Computed values

| crystal | case | functional | remark | result |
|---|---|---|---|---|
| a-O66.67Ti33.33 | Ti-site Ir, average over sites | HSE06 hybrid DFT | this method failed its lab check; a learned potential made the glass | E(+1/0) - E_VBM 2.01 eV; E_CBM - E(+1/0) 2.23 eV; E(0/-1) - E_VBM 2.37 eV; E_CBM - E(0/-1) 1.87 eV; E(-1/-2) - E_VBM 3.56 eV; E_CBM - E(-1/-2) 0.68 eV |
| a-O71.43Ta28.57 | Ta-site Ga, average over sites | r2SCAN meta-GGA | the same calculation in HSE06 failed its lab check; a learned potential made the glass | E(0/-1) - E_VBM 1.19 eV; E(-1/-2) - E_VBM 0.43 eV; E(-2/-3) - E_VBM 3.90 eV; E(-3/-4) - E_VBM 3.84 eV; E(0/-2) - E_VBM 0.81 eV; E(-2/-4) - E_VBM 3.87 eV |